First-principles data

compound; symmetry; functional; volume [Å³ per atom]
Au2GeS2Se2Sr; C2; DFT (PBEsol); 24.8